{"compound": "cubic ScHfRu2", "space_group": "Fm-3m", "method": "r2SCAN meta-GGA", "density [g/cm³]": 10.71, "formation energy ΔE_cp relative to the most competing phases [meV atom⁻¹]": -9, "N(E_F) [per eV per atom]": 0.42}
{"compound": "NaGaTe2", "space_group": "I4/mcm", "method": "r2SCAN+rVV10", "density [g/cm³]": 5.10, "formation energy ΔE_cp relative to the most competing phases [meV atom⁻¹]": -3, "energy of cohesion [eV per atom]": 3.00}
{"compound": "tetragonal SrIr2GaSi", "space_group": "P4/nmm", "method": "r2SCAN meta-GGA", "density [g/cm³]": 10.48, "formation energy ΔE_cp relative to the most competing phases [meV atom⁻¹]": 4, "energy of cohesion [eV per atom]": 5.54, "N(E_F) [per eV per atom]": 0.34}
{"compound": "CoRu3", "space_group": "P-6m2", "method": "r2SCAN meta-GGA", "density [g/cm³]": 11.62, "formation energy ΔE_cp relative to the most competing phases [meV atom⁻¹]": 108, "energy of cohesion [eV per atom]": 5.80, "N(E_F) [per eV per atom]": 0.81}
{"compound": "hexagonal HfZr2", "space_group": "P6/mmm", "method": "r2SCAN meta-GGA", "density [g/cm³]": 8.84, "formation energy ΔE_cp relative to the most competing phases [meV atom⁻¹]": -19, "energy of cohesion [eV per atom]": 5.96, "N(E_F) [per eV per atom]": 0.67}
{"compound": "half-Heusler TiFeSb", "method": "vdW-DF-cx", "density [g/cm³]": 7.34, "formation energy ΔE_cp relative to the most competing phases [meV atom⁻¹]": 72, "N(E_F) [per eV per atom]": 1.13}
{"compound": "hexagonal Lu6PtBi2", "space_group": "P-62m", "method": "r2SCAN meta-GGA", "density [g/cm³]": 11.66, "formation energy ΔE_cp relative to the most competing phases [meV atom⁻¹]": 20, "energy of cohesion [eV per atom]": 4.78, "N(E_F) [per eV per atom]": 0.58}
{"compound": "tetragonal MgNi5As2", "space_group": "I4/mmm", "method": "r2SCAN meta-GGA", "density [g/cm³]": 7.80, "formation energy ΔE_cp relative to the most competing phases [meV atom⁻¹]": 216, "energy of cohesion [eV per atom]": 3.90, "N(E_F) [per eV per atom]": 0.56}